Computed values

Crystal; Case; Method; Remark; Base-10 logarithm of the equilibrium fractional coverage of the intact adsorbate at 250 °C, without reactions
amorphous SiO2 with 4.1 OH per nm²; bis(diethylamino)silane adsorbed, 1.45 nm² cell, gas at 10 Pa; transition-state theory on r2SCAN+rVV10; "not checked against measurements; one patch of a glass that a learned potential made; the reference surface relaxed to a lower form; the slab has a lower form"; -5.0
amorphous Si3N4 with 4.3 NH2 and 4.3 NH per nm²; 1-hexene adsorbed, 1.16 nm² cell, gas at 10 Pa; transition-state theory on rev-vdW-DF2//r2SCAN+rVV10; "not checked against measurements; one patch of a glass that a learned potential made; the slab has a lower form"; -7.6
amorphous Al2O3 with 7.2 OH/nm²; phenol adsorbed, 1.11 nm² supercell, gas pressure 10 Pa; transition-state theory on rev-vdW-DF2//r2SCAN+rVV10; "not checked against measurements; includes a surface proton's move; one patch of a glass that a learned potential made; the slab has a lower form"; -3.2
bare Ru(0001); tetrakis(ethylmethylamido)hafnium adsorbed, 1.01 nm² cell, gas at 10 Pa; transition-state theory on optB88-vdW//r2SCAN+rVV10; "not checked against measurements; crowded by its periodic images"; 0.0